crystal	symmetry	method	remark	mixing energy relative to CuInSe$_{2}$ and CuGaSe$_{2}$ in the I$\bar{4}$2m structure [meV per atom]
tetragonal ordered CuIn$_{0.5}$Ga$_{0.5}$Se$_{2}$	I$\bar{4}$, #82	PBEsol+D3(BJ)	doubtful: it includes the strain energy of another functional's geometry	-6.282